Calculations on a gadolinium atom occupying a silicon lattice site in O₄SiZr in #141 with r²SCAN with HSE06 band edges (remark: the carriers may be the host's own; a charge may not be stable; a further charge may be stable; this method missed its lab check) yield a highest thermodynamically stable charge state of 3 e. With rev-vdW-DF2, we obtain for GaCl₃/NiAl(110), clean surface (adsorbed as the whole molecule, 1.08 per square nanometre) (remark: the same calculation in r2SCAN+rVV10 missed its lab check; counts from the monomer, though the vapour can be largely dimers; at best metastable, as a reacted form is lower in r2SCAN+rVV10) an E_slab+ads − E_slab − E_ads,free of -2.07 eV. With r²SCAN with semicore states, we obtain for a Ga atom (bonded to 4 O at 1.82 to 1.88 Å) in amorphous phase of In-Ga-Zn-O with 1:1:2 cation stoichiometry (quenched structure 5, no defects) (remark: such values missed their lab check; a learned potential made the glass) a quadrupole interaction constant C_Q of the ⁷¹Ga nucleus of -12.5 MHz. Calculations on the reaction TiBr₄(g) + Si₂H₆(g) → Ti(SiH₃)Br₃(g) + SiH₃Br(g) with transition-state theory with Eckart tunneling on PW6B95-D3(BJ)//ωB97X-D3(BJ) (remark: not checked against measurements) yield a decadic logarithm of the reaction rate constant in cm³ per molecule per second at 100 °C in the high-pressure limit of -34.0, a decadic logarithm of the reaction rate constant in cm³ per molecule per second at 200 °C in the high-pressure limit of -29.8, a decadic logarithm of the reaction rate constant in cm³ per molecule per second at 300 °C in the high-pressure limit of -27.1 and a decadic logarithm of the reaction rate constant in cm³ per molecule per second at 400 °C in the high-pressure limit of -25.1. Calculations on interstitial O₂ in an amorphous In–Ga–Zn oxide with atomic ratio In:Ga:Zn = 2:1:3 (charge -1, as a superoxide ion, with O bonded to Zn at 2.16 Å, In at 2.45 Å, and O bonded to Zn at 2.13 Å, In at 2.29 Å) with r2SCAN (remark: a learned potential made the glass) yield a bond distance R_O–O of 1.333 angstrom, an ω_max of the defect (harmonic, host fixed) of 1139 cm-1 and an average Bader charge of those O atoms of -0.42 e. With r2SCAN, we obtain for an O atom (bonded to 2 In and 1 Ga; 3.55 Å from the defect) at interstitial H (charge -1; as a hydroxyl; nearest metals In at 2.6 Å, In at 2.8 Å, In at 2.9 Å, Ga at 3.0 Å and In at 3.1 Å) in amorphous phase of In-Ga-Zn-O with 2:2:1 cation stoichiometry (remark: not checked against measurements; a learned potential made the glass; the structure isn't a minimum in HSE06; metals trap two of the electrons, and in HSE06 such forms are almost never as stable as charge +1; includes a lasting rearrangement of the glass; without the cell's charged background, about 0.2 eV higher per unit of positive charge; with the core hole its sign may differ) a ΔE_B(O 1s, initial state) with respect to the pristine-film O average of 0.33 eV and an initial-state O 1s core-level binding energy shift relative to the same atom in the defect-free structure of 0.16 eV. Calculations on C migration by the interstitial mechanism in Al3Sc in Pm-3m (under 1 bar each of CH4 and H2, as if the solution stayed dilute and no compound formed) with RPBE + harmonic transition-state theory on rescaled r²SCAN geometries and vibrations (remark: not checked against measurements) yield a log₁₀[Φ/(atoms m⁻¹ s⁻¹)] at 100 °C of -22.7, a log₁₀[Φ/(atoms m⁻¹ s⁻¹)] at 400 °C of 0.1 and a log₁₀[Φ/(atoms m⁻¹ s⁻¹)] at 800 °C of 10.8. Calculations on the gas-phase dissociative electron attachment e⁻ + Ta(NtBu)(OH) → Ta(OH)⁻ + NtBu with ωB97M-V//ωB97X-D3(BJ) (remark: not checked against measurements; spin-contaminated) yield a reaction threshold energy from thermochemistry at 0 K of 5.52 eV. With PBEsol, we obtain for monoclinic (P21/c) ZrO2 with uncompensated vacancies on 6.25% of the O sites (stress-free, Zr32O60 cell) (remark: not checked against measurements) a pseudocubic lattice parameter, shortest axis of 5.118 angstrom, an intermediate pseudocubic lattice parameter of 5.209 angstrom and a longest pseudocubic lattice constant of 5.271 angstrom. Calculations on the 4H phase of SrGeO₃ (unstressed) with LDA (remark: not checked against measurements; the 4H hexagonal cell's phonons weren't tested) yield an energy relative to perovskite of 150.4 meV per formula unit. With transition-state theory on rev-vdW-DF2//r²SCAN+rVV10, we obtain for the reaction C3H7O* + H* → iPrOH at a full inhibitor layer of isopropanol (bound by iPrOH + OH* → C3H7O* + H2O; 5.0 per nm²) on amorphous HfO₂ with 6.7 OH per 100 Å² of surface (cell footprint 1.19 nm²) (remark: r2SCAN+rVV10 missed its lab check on layers' densities and losses; one patch of a glass that a learned potential made; the loss may only thin the layer) a log10(net TOF / s⁻¹) at 150 °C, without competing reactions of 7.9, a log10(net TOF / s⁻¹) at 250 °C, without competing reactions of 9.4, a log10(net TOF / s⁻¹) at 350 °C, without competing reactions of 10.1 and a log10(net TOF / s⁻¹) at 450 °C, without competing reactions of 10.5. Calculations on the nitrogen–hydrogen complex (N_C–Hᵢ) in 4H-CSi (quasi-cubic C site, spin moment 0 μB in charge state +2 and 1 μB in charge state +1) with r2SCAN (remark: a lower electronic state was found; it has rearranged away from the named sites; one charge is never the lowest (negative U); the pair isn't bound at some charges; one vibration describes it poorly; the carrier changes its orbital on the way; such barriers missed their lab check, and real ones can be far lower) yield a classical hole-capture energy barrier from the crossing of the configuration-coordinate curves, initial charge +1 of 0.29 eV. Calculations on an O vacancy near the interface of SiO₂ on polar 4H-SiC surfaces (0.9 Å into the amorphous SiO2 from interface 1, the Si face, (0001), of 4H-SiC against SiO2, total charge 0, reaction: Si-Si + H2 → Si-H + H-Si) with HSE06 (remark: one path at one site in one model; may include a change elsewhere in the stack; not checked against measurements) yield an E_TS − E_IS of 1.48 eV, a reverse energy barrier of 2.46 eV and a ΔE = E_final − E_initial of -0.99 eV. Calculations on CF3COOH adsorbed on Si(100)-(2×1), with one Cl on each dimer atom (coverage 0.85 per nm², intact) with HSE06-D3//r²SCAN+rVV10 (remark: not checked against measurements; at best metastable, as a reacted form is lower in r2SCAN+rVV10) yield an E_slab+ads − E_slab − E_ads,free of -0.26 eV. Calculations on gaseous MoOCl(NEtMe)⁺ (doublet, cation of: chloro(ethylmethylamido)oxomolybdenum) with ωB97X-D3(BJ) yield a ZPE correction of 3.163 eV. With rev-vdW-DF2, we obtain for Si_ad on free-standing ML 2H-MoS₂ (remark: such values missed their lab check) a (0/-) thermodynamic transition level above the valence band edge of 2.01 eV, a (0/-) thermodynamic transition level below the conduction band edge of -0.28 eV and a (0/-1) charge transition level relative to the vacuum level of -4.15 eV.